Simulation summary

When a surface N atom (bonded to 2 H and Si, and to Si of the adsorbate; donating an H bond to N; level with the adsorbate-free surface's top heavy atom) beside intact adsorbed SiF2 on β-Si3N4 (0001) facet functionalized with NH2 at 6.0/nm² and NH at 6.0/nm² (coverage 0.67 per nm²) is calculated with r2SCAN+rVV10 (remark: at best metastable, as a reacted form is lower), the N-H bond length (min) is 1.02 Å, the d_max(N–H) is 1.03 Å, the N-Si bond distance is 1.80 Å, the N(surface)-Si(adsorbate) bond distance is 1.97 Å and the H···N hydrogen-bond length (as donor) is 1.96 Å. We ran DD-r2SCAN on P_{Ga} in zinc-blende gallium phosphide (in its lowest form at each charge) (remark: not checked against measurements) and found that its relaxation volume ΔV_rel of the 0 charge state is -0.8 Å³, its dE_f/dε for biaxial strain in the (001) plane, tension positive, q = 0 is 5 meV/%, its strain derivative of the defect formation energy for uniaxial stress along [110] (tensile strain positive), charge state 0, minimum over defect orientations is -30 meV/% and its rate of change of the formation energy with uniaxial-stress tensile strain along [110], q = 0, highest value over orientations is 35 meV/%. When dimethylbis(methylcyclopentadienyl)hafnium adsorbed on a full inhibitor layer of acetic acid (bound by AcOH + OH* → C2H3O2* + H2O; 3.4 per nm²), less one molecule per cell, on amorphous SiO2 with 4.1 OH per 100 Å² of surface (1.45 nm² cell) is calculated with HSE06-D3(BJ)//r2SCAN+rVV10 (remark: not checked against measurements; one patch of a glass that a learned potential made; the slab has a lower form), the energy change on adsorption of the intact molecule (negative if bound) is -0.85 eV. We ran r2SCAN+rVV10 on wurtzite-type Al0.83Sc0.17N with lutetium substituted on 16.7% of the cation sites (stress-free, one quasi-random Al32Sc8Lu8N48 cell) and found that its N effective coordination number is 3.7 and its mean bond distance of N to its bonded neighbours is 1.953 Å. When the band of the antisymmetric Ge-H stretch of GeH3 bonded to Ge (2 modes per cell) at the reacting site after the step GeH4(g) + Cl* → GeH3* + HCl(g) (at a surface Ge atom next to Si) on Cl/Si(001)-(2×1) (2.4 nm² cell) is calculated with r2SCAN+rVV10 (remark: the product may have lower forms), the intensity-weighted band center in the harmonic approximation is 2187 1/cm, the anharmonicity-corrected wavenumber (Morse model) is 2111 1/cm and the harmonic frequency of the deuterated isotopologue (D replacing H) is 1559 1/cm. We ran PBEsol on r2SCAN geometries on dissolved W in MoSi2 in I4/mmm (rich limits set by the pure elements or spontaneous vacancies, ignoring other compounds) (remark: the same calculation in r2SCAN missed its lab check; may not be converged with the cell's size; this route is in doubt) and found that its equilibrium activation energy Q for diffusion via Mo vacancies in the Mo-rich limit, measured from its lowest-energy site is 10.45 eV and its equilibrium Ea for Mo-vacancy-assisted diffusion from the ground-state site, Si-rich is 8.65 eV. When the polar Pca2₁ phase of ZrO2 with 6.25 cat.% Y and compensating vacancies on 1.56% of O sites ((111) film at +2% biaxial strain, one quasi-random Zr30Y2O63 cell) is calculated with r2SCAN (remark: not checked against measurements), the tr(ε^S)/3 (static, relative) is 30.4, the low-frequency dielectric constant along the growth direction at constant strain is 29.3, the average ion-clamped dielectric constant ε∞ is 4.93, the static relative permittivity εr along the long axis a at constant strain is 22.6, the ε22(0), electronic plus ionic, at fixed strain is 31.7 and the static dielectric constant along the polar c axis at fixed strain is 36.9. We ran r2SCAN on monoclinic gallium oxide (threefold (two octahedral Ga neighbors) O site) and found that its nearest-neighbor O–Ga distance is 1.84 Å, its k_stretch(O–Ga) for the nearest Ga is 13.4 eV/Å², its distance from O to each of its 2nd to 3rd closest Ga neighbors is 1.95 Å and its radial force constant kr between O and each of the 2nd to 3rd closest neighbouring Ga atoms is 6.1 eV/Å². When an isolated system of one neutral strontium atom and one neutral indium atom (lowest electronic state found, spin-unrestricted) is calculated with scalar-relativistic r2SCAN, the ⟨S²⟩ value at R = 0.3 Å is 0.78, the ⟨S²⟩ value at R = 0.35 Å is 3.78, the ⟨S²⟩ value at R = 0.4 Å is 3.75, the ⟨S²⟩ value at R = 0.45 Å is 8.76, the ⟨S²⟩ value at R = 0.5 Å is 3.76 and the ⟨S²⟩ value at R = 0.6 Å is 8.75. When phosphorus at the Σ9 (114)[1-10] symmetric tilt grain boundary in bcc tungsten (one solute atom per 0.85 nm²) is calculated with r2SCAN (remark: not checked against measurements), the solute segregation energy at the as-cleaved fracture surface, no redistribution to more stable sites, relative to a substitutional site in bulk W (negative means attraction to the surface) is -4.37 eV. We ran ωB97M-V/SMD//B3LYP-D4 on the second transition state in the aqueous cleavage of the Si-H bond of Si(SiH3)3-H (a cluster model of silicon) by HF2⁻ (3 further explicit waters, etchant at 1 mol/L, associative path; at this point: Si-H breaks and H transfer) and found that its Wiberg index of the scissile Si–H bond to the leaving group is 0.26, its charge of the central Si in Knizia's intrinsic atomic orbital scheme is 0.43 e and its IAO charge on the leaving H is -0.27 e. We ran PBE0-D3(BJ)//ωB97X-D3(BJ) on the gas-phase dissociative electron attachment e⁻ + Rh(C5Me5)(C2H4) → Rh(C2H4) + C5Me5⁻ (remark: not checked against measurements) and found that its minimum energy thermochemically required for the reaction at 0 K is 1.93 eV. When Hf on Al's site at the intrinsic stacking fault on (111) in Al in Fm-3m (relative to its site in the bulk) is calculated with RPBE on rescaled r2SCAN geometries (VASP) (remark: not checked against measurements; the reference site may not be converged), the site energy at 1.2 Å from the fault center (hexagonal stacking) is -0.136 eV and the segregation energy in a cubic-stacked layer 3.5 Å from the fault centre is -0.055 eV. We ran r2SCAN ΔSCF on an In atom (neighbours O at 2.14, 2.16, 2.16, 2.18 and 2.24 Å; nearest metal Ga at 3.12 Å; 2.05 Å from the defect) at an O vacancy (charge +2; the missing O was bonded to 2 In and 1 Ga; nearest metals In at 2.0 Å, In at 2.4 Å, Ga at 2.6 Å, Ga at 3.0 Å and Ga at 3.4 Å) in amorphous phase of In-Ga-Zn-O with 3:2:1 cation stoichiometry (remark: not checked against measurements; a learned potential made the glass; without the cell's charged background, about 0.2 eV higher per unit of positive charge) and found that its XPS chemical shift ΔEb of the In 3d level relative to its mean in the defect-free film is 0.41 eV. When the reaction CH2CCCHCHCHCO* → CH2CCCHCHCH* + CO* on Rh(211) is calculated with r2SCAN+rVV10//rev-vdW-DF2 (remark: not checked against measurements; the slab's lower magnetic state isn't used), the ΔE_rxn (species adsorbed separately) is -0.84 eV. We ran ωB97X-D3(BJ) on gaseous AlCl(OH)2⁺ (doublet, cation of: chlorodihydroxoaluminium) and found that its Hirshfeld charge of the aluminum atom is 0.89 e, its Hirshfeld charge of the chlorine atom is 0.16 e, its lowest Hirshfeld charge on a single hydroxo ligand is -0.13 e, its highest Hirshfeld charge on an OH ligand is 0.08 e, its Hirshfeld spin population ρ_spin(Al) is 0.01 and its Hirshfeld spin population ρ_spin(Cl) is 0.51. When gaseous Ru(OMe)3⁻ (triplet, anion of: trimethoxoruthenium) is calculated with ωB97X-D3(BJ) (remark: a ground state's spin is unsure), the zero-point vibrational energy is 3.336 eV. We ran r2SCAN+rVV10 on the reaction Si2H6(g) → Si2H5* + H* (dissociative adsorption; Si2H5 goes to the Ge rest atom and H to the Ge adatom) at an adatom and the nearest rest atom (bare Ge and bare Ge) on clean Ge(111)-(2×2) with adatoms (1.66 nm² cell) (remark: not checked against measurements) and found that its E_ads of the unreacted molecule (negative = bound) is -0.36 eV and its energy of reaction, from isolated reactants to product is -1.06 eV. When a Si atom (in C3H9Si; bonded to 3 C, and to O of the surface) of reacted SiMe3(OEt) (split into C3H9Si (on O) and C2H5O (on Mo)) on Mo(110), with half a layer of O in threefold hollows (2×1) (coverage 0.89 per nm²) is calculated with r2SCAN on r2SCAN+rVV10 geometries (remark: other products may be lower), the initial-state Bader charge of Si (no core hole) is 2.88 e, the Bader charge of Si with the core hole (hole charge included) is 2.20 e and the Bader electron gain ΔN of the adsorbate in response to core ionization (overestimates the transferred charge) is 0.44. We ran ωB97X-D3(BJ) on gaseous SnCp⁻ (triplet, rearranged, anion of: (cyclopentadienyl)tin) and found that its Sn-C distance (min.) is 2.443 Å. We ran HSE06 on wurtzite Al0.75Sc0.25N with Ti on 18.8% of the cation sites and compensating vacancies on 6.25% of the cation sites (stress-free, one quasi-random Al24Sc12Ti9N48 cell, single domain) (remark: not checked against measurements) and found that its elastic tensor component C11 is 283 GPa, its elastic tensor component C12 is 154 GPa, its elastic tensor component C13 is 130 GPa, its elastic tensor component C33 is 131 GPa and its elastic tensor component C44 is 110 GPa. We ran PBE0-D3(BJ) on the gas-phase reaction Ge(SiMe3)Cl3 → GeCl3 + SiMe3 and found that its length of the Ge-Si bond to the dissociating ligand before dissociation is 2.392 Å, its Σ(Wiberg-Mayer bond orders) to the leaving ligand is 0.80, its reciprocal of the compliance constant of the bond that breaks is 148 N/m, its q_Bader(LG), reactant (LG = leaving group) is 0.62 e and its bond snapping energy (electronic, unrelaxed fragments) is 333 kJ/mol. We ran PBE0-D3(BJ) on r2SCAN+rVV10 geometries on one NH3 molecule in a-BN with sp² hybridization (at one cell's bottleneck, in a ring of 8 B and 8 N atoms, centred 2.24 Å from the nearest atom of the undisturbed glass, closest contact H to N 2.07 Å) (remark: not checked against measurements; the glass is a bond-switching model; for the intact gas, which may also react with the glass; a lower path may be missing) and found that its overall permeation barrier along the optimal minimum-energy path (MEP) through the glass, referenced to the isolated gas species is 1.36 eV and its diffusion energy barrier ΔE_diff (top of the easiest pathway through the glass, with the lowest-energy site as zero) is 2.73 eV. We ran rev-vdW-DF2 on a 5-layer stack of WS2 in AbA BcB CaC AbA BcB stacking (sites lettered from the bottom, anions in capitals) (remark: not checked against measurements) and found that its average electrostatic potential at the atoms of layer 2 relative to those of layer 1 (layers numbered from the bottom) is -52.2 mV, its average electrostatic potential at the atoms of layer 3 relative to those of layer 2 (layers numbered from the bottom) is -61.1 mV, its average electrostatic potential at the atoms of layer 4 relative to those of layer 3 (layers numbered from the bottom) is -61.2 mV and its average electrostatic potential at the atoms of layer 5 relative to those of layer 4 (layers numbered from the bottom) is -68.8 mV.